First-principles data

| crystal | space group | system | method | remark | result |
|---|---|---|---|---|---|
| low quartz (SiO2) | - | defect pair of Mg on the Si site and P on the Si site, lowest-energy configuration for each charge state | DD-r²SCAN | the supercell may bias an open shell's anisotropy; not checked against measurements | slope of the formation energy with tensile biaxial strain in the (001) plane (charge 0) -44 meV/%; slope of the formation energy with tensile strain under uniaxial stress along [100] (charge 0, minimum over orientations) -51 meV/%; slope of the formation energy with tensile strain under uniaxial stress along [100] (charge 0, maximum over orientations) 28 meV/% |
| rutile SnO2 | No. 136 | defect pair of Ta on the Sn site and Zn on the Sn site, lowest-energy configuration for each charge state | HSE06 | the supercell may bias an open shell's anisotropy; not checked against measurements | slope of the formation energy with tensile biaxial strain in the (001) plane (charge +1, Fermi level at the valence band top) -26 meV/%; slope of the formation energy with tensile strain under uniaxial stress along [100] (charge +1, Fermi level at the valence band top, minimum over orientations) -10 meV/%; slope of the formation energy with tensile strain under uniaxial stress along [100] (charge +1, Fermi level at the valence band top, maximum over orientations) 0 meV/% |
| rhombohedral LaAlO3 | No. 167 | Cr on the Al site, lowest-energy configuration for each charge state | DD-r²SCAN | rough, as the host's stress is far from linear; the supercell may bias an open shell's anisotropy; not checked against measurements | slope of the formation energy with tensile biaxial strain in the (001) plane (charge +2, Fermi level at the valence band top) -25 meV/%; slope of the formation energy with tensile strain under uniaxial stress along [100] (charge +2, Fermi level at the valence band top, minimum over orientations) -16 meV/%; slope of the formation energy with tensile strain under uniaxial stress along [100] (charge +2, Fermi level at the valence band top, maximum over orientations) 1 meV/% |
| m-ZrO2 | - | Mo on the Zr site, lowest-energy configuration for each charge state | DD-r²SCAN | the supercell may bias an open shell's anisotropy; not checked against measurements | slope of the formation energy with tensile biaxial strain in the (001) plane (charge +1, Fermi level at the valence band top) 136 meV/%; slope of the formation energy with tensile strain under uniaxial stress along [100] (charge +1, Fermi level at the valence band top) 69 meV/% |
| β-Ga2O3 | - | defect pair of Ca on the Ga site and Ge on the Ga site, lowest-energy configuration for each charge state | HSE06 | the supercell may bias an open shell's anisotropy; not checked against measurements | slope of the formation energy with tensile biaxial strain in the (001) plane (charge +1, Fermi level at the valence band top) -219 meV/%; slope of the formation energy with tensile strain under uniaxial stress along [100] (charge +1, Fermi level at the valence band top) -51 meV/% |
| C-type Y2O3 | - | defect pair of Zr on the Y site and Zr on the Y site, lowest-energy configuration for each charge state | r²SCAN | the supercell may bias an open shell's anisotropy; not checked against measurements | slope of the formation energy with tensile biaxial strain in the (001) plane (charge -1, Fermi level at the valence band top, minimum over orientations) 44 meV/%; slope of the formation energy with tensile biaxial strain in the (001) plane (charge -1, Fermi level at the valence band top, maximum over orientations) 63 meV/%; slope of the formation energy with tensile strain under uniaxial stress along [110] (charge -1, Fermi level at the valence band top, minimum over orientations) -13 meV/%; slope of the formation energy with tensile strain under uniaxial stress along [110] (charge -1, Fermi level at the valence band top, maximum over orientations) 48 meV/% |
| alpha-Al2O3 | No. 167 | defect pair of Ge on the Al site and Zr on the Al site, lowest-energy configuration for each charge state | DD-r²SCAN | the supercell may bias an open shell's anisotropy; not checked against measurements | slope of the formation energy with tensile biaxial strain in the (001) plane (charge -1, Fermi level at the valence band top) -931 meV/%; slope of the formation energy with tensile strain under uniaxial stress along [100] (charge -1, Fermi level at the valence band top) -328 meV/% |
| monoclinic HfO2 | - | defect pair of Mg on the Hf site and Ti on the Hf site, lowest-energy configuration for each charge state | HSE06 | the pair may not be bound; the supercell may bias an open shell's anisotropy; not checked against measurements | slope of the formation energy with tensile biaxial strain in the (001) plane (charge -3, Fermi level at the valence band top) -72 meV/%; slope of the formation energy with tensile strain under uniaxial stress along [100] (charge -3, Fermi level at the valence band top) -120 meV/% |